DFT results

compound, system, functional, remark, "difference of the In 3d binding energy from that of gaseous InCl3 (the solid's counted on a scale that puts the mean O 1s line of the amorphous Al2O3 at 531 eV, and the gas's from the vacuum level) [eV]"
amorphous InGaZnO4 capped with amorphous Al2O3, added In atom (bonded to 5 O at 2.01 to 2.13 Å; 5.1 Å into the amorphous Al2O3 from the interface) at In on Al's site (charge 0; 5.1 Å into the amorphous Al2O3 from the interface) in a stack, HSE06 ΔSCF, atoms' shifts narrowly missed their lab check; one small model of the interface, -8.85